Calculated properties

Q: What does HSE06 give for thallium phosphide (TlP5) (Pmc21, #26)?
A: The computed band-gap energy is 1.73 eV.

Task: estimate the r2SCAN result for VMoRh2 intermetallic (P4/mmm, #123).
Answer: computed band-gap energy 0.00 eV

Task: estimate the HSE06 result for Hg(AsF6)Cl (C2, #5).
Answer: computed band-gap energy 3.68 eV

Q: What does HSE06 give for RbGeBr2Cl (P4/mmm, #123)?
A: The computed band-gap energy is 0.74 eV.

Task: estimate the HSE06 result for MgFeSi4O10 (P4/ncc, #130).
Answer: computed band-gap energy 4.42 eV

Task: estimate the HSE06 result for HfPdSi (Pnma).
Answer: computed band-gap energy 0.00 eV

Task: estimate the HSE06 result for Co2NiGe (P4/mmm).
Answer: computed band-gap energy 0.00 eV

Q: What does r2SCAN give for Am(SO4)(OH) (P21/c)?
A: The computed band-gap energy is 0.57 eV.

Task: estimate the r²SCAN+rVV10 result for KYI4 (C2/m).
Answer: computed band-gap energy 2.53 eV

Task: estimate the HSE06 result for NaLaOsH6 (F-43m).
Answer: computed band-gap energy 3.73 eV

Task: estimate the HSE06 result for rubidium silver cadmium fluoride (Rb3AgCd2F9) (P-3m1, #164).
Answer: computed band-gap energy 1.15 eV

Task: estimate the HSE06 result for C8H5F (P21).
Answer: computed band-gap energy 4.52 eV